{"compound": "bare TiN(100)", "system": "Mo(CO)6 adsorbed on a full inhibitor layer of bis(dimethylamino)dimethylsilane (bound by SiMe2(NMe2)2 → SiC4H12N* + C2H6N*; 1.1 per nm²), less one molecule per cell,, 1.78 nm² cell", "method": "transition-state theory on optB88-vdW//r2SCAN+rVV10", "remark": "not checked against measurements; its electronic state is in doubt; with estimated vibrations", "Arrhenius desorption activation energy of the intact molecule at 250 °C [eV]": 1.55, "log10 of the first-order rate constant for molecular desorption in s⁻¹ at 150 °C": 0.4, "log10 of the first-order rate constant for molecular desorption in s⁻¹ at 250 °C": 3.9, "log10 of the first-order rate constant for molecular desorption in s⁻¹ at 350 °C": 6.3}
{"compound": "amorphous Al₂O₃ with no terminating surface groups", "system": "HfCl4 adsorbed on a full inhibitor layer of aniline (bound by aniline → C6H6N* + H*; 2.7 per nm²), 1.11 nm² cell", "method": "transition-state theory on optB88-vdW//r2SCAN+rVV10", "remark": "not checked against measurements; one patch of a glass that a learned potential made; with estimated vibrations", "Arrhenius desorption activation energy of the intact molecule at 250 °C [eV]": 1.30, "log10 of the first-order rate constant for molecular desorption in s⁻¹ at 150 °C": 3.1, "log10 of the first-order rate constant for molecular desorption in s⁻¹ at 250 °C": 6.1, "log10 of the first-order rate constant for molecular desorption in s⁻¹ at 350 °C": 8.1}
{"compound": "SiO₂(101) in the α-cristobalite phase functionalized with Si-H groups at 4.9 nm⁻²", "system": "bis(cyclopentadienyl)ruthenium adsorbed, 1.63 nm² cell", "method": "transition-state theory on r2SCAN+rVV10", "remark": "not checked against measurements", "Arrhenius desorption activation energy of the intact molecule at 250 °C [eV]": 0.37, "log10 A (s⁻¹), molecular desorption, 250 °C": 16.3, "log10 of the first-order rate constant for molecular desorption in s⁻¹ at 150 °C": 11.9, "log10 of the first-order rate constant for molecular desorption in s⁻¹ at 250 °C": 12.7}
{"compound": "amorphous HfO2 with 6.7 OH per nm²", "system": "(cyclopentadienyl)tris(dimethylamido)zirconium adsorbed on a full inhibitor layer of butanethiol (bound by BuSH + OH* → C4H9S* + H2O; 3.3 per nm²), less one molecule per cell,, 1.19 nm² cell", "method": "transition-state theory on optB88-vdW//r2SCAN+rVV10", "remark": "not checked against measurements; one patch of a glass that a learned potential made; with estimated vibrations", "Arrhenius desorption activation energy of the intact molecule at 250 °C [eV]": 1.17, "log10 of the first-order rate constant for molecular desorption in s⁻¹ at 150 °C": 5.1, "log10 of the first-order rate constant for molecular desorption in s⁻¹ at 250 °C": 7.8, "log10 of the first-order rate constant for molecular desorption in s⁻¹ at 350 °C": 9.6}
{"compound": "clean Ru(0001) surface", "system": "bis(1-dimethylamino-2-propoxo)nickel adsorbed, 1.57 nm² cell", "method": "transition-state theory on optB88-vdW//r2SCAN+rVV10", "remark": "not checked against measurements; the adsorbed molecule has a nearly broken bond", "Arrhenius desorption activation energy of the intact molecule at 250 °C [eV]": 2.86, "log10 of the first-order rate constant for molecular desorption in s⁻¹ at 150 °C": -15.6, "log10 of the first-order rate constant for molecular desorption in s⁻¹ at 250 °C": -9.1, "log10 of the first-order rate constant for molecular desorption in s⁻¹ at 350 °C": -4.7, "log10 of the first-order rate constant for molecular desorption in s⁻¹ at 450 °C": -1.5}
{"compound": "clean W(110) surface", "system": "MoCl5 adsorbed on a full inhibitor layer of phenylphosphonic acid (bound by PhPO3H2 → PC6H6O3* + ½ H2; 2.0 per nm²), 1.48 nm² cell", "method": "transition-state theory on optB88-vdW//r2SCAN+rVV10", "remark": "not checked against measurements; the adsorbed precursor is ionized, so this holds only at about one per cell; with estimated vibrations", "Arrhenius desorption activation energy of the intact molecule at 400 °C [eV]": 2.35, "log10 of the first-order rate constant for molecular desorption in s⁻¹ at 250 °C": -5.8, "log10 of the first-order rate constant for molecular desorption in s⁻¹ at 400 °C": -0.7, "log10 of the first-order rate constant for molecular desorption in s⁻¹ at 550 °C": 2.5}
{"compound": "clean Cu(111) surface", "system": "bis(cyclopentadienyl)dimethylhafnium adsorbed on a full inhibitor layer of 3-hexyne (bound by hexyne → C6H9* + ½ H2; 2.7 per nm²), less one molecule per cell,, 1.48 nm² cell", "method": "transition-state theory on optB88-vdW//r2SCAN+rVV10", "remark": "not checked against measurements; with estimated vibrations", "Arrhenius desorption activation energy of the intact molecule at 250 °C [eV]": 1.04, "log10 of the first-order rate constant for molecular desorption in s⁻¹ at 150 °C": 5.3, "log10 of the first-order rate constant for molecular desorption in s⁻¹ at 250 °C": 7.7, "log10 of the first-order rate constant for molecular desorption in s⁻¹ at 350 °C": 9.3}
{"compound": "clean Mo(110) surface", "system": "bis(cyclopentadienyl)dihydridomolybdenum adsorbed on a full inhibitor layer of acetic acid (bound by AcOH → C2H3O* + O* + ½ H2; 3.9 per nm²), 1.54 nm² cell", "method": "transition-state theory on r2SCAN+rVV10", "remark": "not checked against measurements; with estimated vibrations", "Arrhenius desorption activation energy of the intact molecule at 250 °C [eV]": 0.73, "log10 A (s⁻¹), molecular desorption, 250 °C": 17.0, "log10 of the first-order rate constant for molecular desorption in s⁻¹ at 150 °C": 8.3, "log10 of the first-order rate constant for molecular desorption in s⁻¹ at 250 °C": 10.0, "log10 of the first-order rate constant for molecular desorption in s⁻¹ at 350 °C": 11.1}